First-principles data

compound  space group  case  theory  remark  result
(010)-oriented In3Se2S2 surface  C2/m  film thickness 7.7 Å  HSE06  -  calculated energy band gap 2.72 eV
Ge3Si  Pmc21  As substitutional on Ge (site 3 of 3), 1 out of 24  PET-MAD-S 1.6 (machine-learned potential)  -  energy of substitution 0.26 eV
ScZrTe  P4/nmm  -  HSE06  -  density of states N(E) averaged over approximately E_F ± 0.4 eV 0.489 states/eV per atom
(001)-oriented SiSn surface  P4322  H-terminated 5.9 Å slab  HSE06  -  EA 3.09 eV
MgZnO2  Pmm2  neutral vacant O site (site 2 of 6), calculated in a cell of 32 atoms  r2SCAN  -  mean outward NN displacement Δr around the defect -0.148 Å; greatest distance moved by any host atom 0.247 Å
(11-20)-oriented Zr2AlC surface  R-3m  film thickness 9.9 Å  LDA  doubtful: it includes the strain energy of another functional's geometry  specific surface energy 2.37 J/m²
Ba2VO4  P21/c  Cl substitutional on O (site 3 of 4), 1 out of 16  r2SCAN  -  unit cell dimension a 6.131 Å; b-axis length 7.886 Å; c-axis length 11.79 Å; average distance from the impurity site to its closest neighbour 2.303 Å; relative change in volume per atom 3.963 %
ScNi4Zn  F-43m  neutral vacant Ni site, calculated in a cell of 24 atoms  HSE06  -  density of states N(E) averaged over approximately E_F ± 0.4 eV 0.453 states/eV per atom
MgScPtCu  F-43m  Ga substitutional on Pt, 1 out of 8  PET-OMat-S (machine-learned potential)  -  energy of substitution 1.48 eV
In6GaNAs6  Cm  neutral In-on-As antisite (site 3 of 6), 42-atom cell, from the pure elements  MACE-MPA-0 (machine-learned potential)  -  formation enthalpy 1.57 eV
BaPdZn2  Cmcm  -  r2SCAN+SOC  -  density of states N(E) averaged over approximately E_F ± 0.2 eV 0.442 states/eV per atom
rock-salt SrO  Fm-3m  Rb substituting for Sr, 1 in 16  rev-vdW-DF2  doubtful: it includes the strain energy of another functional's geometry  energy of substitution 4.60 eV